DFT results

amorphous-phase InGaZnO4, Ga atom (neighbours O at 1.83, 1.84, 1.89 and 1.94 Å; nearest metal Ga at 2.95 Å; 4.51 Å from the defect) at an O vacancy (charge +1; the missing O was bonded to 2 In and 1 Zn; nearest metals In at 1.9 Å, In at 2.2 Å, Zn at 2.5 Å, Ga at 3.4 Å and Ga at 3.6 Å) by HSE06 on r²SCAN geometries (remark: a learned potential made the glass; this form is never the stable one in HSE06) => l = 0 component of the spin population in the atom's PAW augmentation sphere 0.003 electrons, atomic p spin population (PAW sphere) 0.005 electrons, d spin density integrated over the atom's PAW sphere 0.002 electrons